First-principles data

r2SCAN+D4 gives LiNb2Se4 (Pnnm, No. 58) a magnetization M of 0.00 μB/atom.
the Bethe-Salpeter equation (on r2SCAN's bands, from G0W0's gap) predicts that Li4NNa5S3 (P-43m, No. 215) (gap: G0W0) has a computed first bright exciton energy (based on the G0W0 gap) of 3.15 eV.
r²SCAN predicts that CdF6Li2Zn (R3, No. 146) has a D_calc of 4.62 g/cm^3, an energy above the lowest-energy combination of other phases of 31 meV/atom and an atomization energy per atom of 3.86 eV/atom.
r²SCAN gives Cd2S4Si (I-42m, No. 121) a conduction-band effective mass of 0.27 m0.
r²SCAN predicts that La2NICl2 (Ima2) has a D_calc of 4.94 g/cm^3, an energy above the lowest-energy combination of other phases of 5 meV/atom and an atomization energy per atom of 5.07 eV/atom.
r²SCAN gives O6PaPoY (C2/m, No. 12) a magnetization M of 0.00 μB/atom.
r²SCAN predicts that Al2CaO6Th (Pmn21, No. 31) has a computed bandgap energy of 5.44 eV.
r²SCAN predicts that Sr2SiS4 (P21) has a hydrostatic piezoelectric coefficient dh of 26.6 pC/N, a minimum principal piezoelectric strain coefficient for a field along the polar axis of -11.3 pC/N, a largest shear piezoelectric strain constant of 43.6 pC/N and a maximum thickness-shear electromechanical coupling coefficient k² of 16.3 %.